Calculated properties

* rutile TiO2 supercell (8 formula units) with 2 In and 1 Mo substituting for Ti atoms, lowest arrangement found, stress-free, space group Imm2, the ideal rutile cell's axes a ≤ b: DFT-LDA (remark: the same calculation in r2SCAN+rVV10 missed its lab check; the cell is polar, so this may be a frozen ferroelectric's response; undoped rutile TiO2 comes out much too soft) soft-mode wavenumber along a 83 1/cm, wavenumber of the soft transverse optical phonon polarised along b 83 1/cm, c-axis soft-mode frequency 72 1/cm, soft-mode dielectric strength normalised to the sum over all polar phonons (E ∥ a) 0.36, Δε_soft/ε_ion along b 0.36, Δε_soft/ε_ion along c 0.31
* monoclinic HfO2 (P21/c), interstitial N next to interstitial N, charge -1, Ci symmetry, local vibrational mode: the only one, mainly a stretch of N-N: r2SCAN meta-GGA (remark: its lab check passed, but had no case like this) ω_harm 2032 1/cm, harmonic LVM frequency (defect nitrogen pair as ¹⁵N¹⁵N instead of ¹⁴N¹⁴N) 1963 1/cm
* cerium-doped Hf0.5Zr0.5O2, orthorhombic, space group Pbcn (No. 60), 6.25% cation-site doping, clamped to the polar phase's (111) plane at +2% biaxial strain, in its own lowest orientation, one quasi-random Hf15Zr15Ce2O64 cell: HSE06 on r²SCAN+rVV10 geometries (remark: not checked against measurements) calculated band gap (counting any defect levels) 4.0 eV
* an O vacancy near the interface of amorphous HfO2 on amorphous In2O3, 4.2 Å into the amorphous In2O3 from interface 2, at a site bonded to 4 In: r2SCAN meta-GGA (remark: one site in one model; one charge is only metastable; the defect moves or rebonds away from this site; not converged with the cell's size; a lower structure may be missing; the same calculation in HSE06 missed its lab check) +2/0 CTL referenced to the VBM of amorphous In2O3 2.73 eV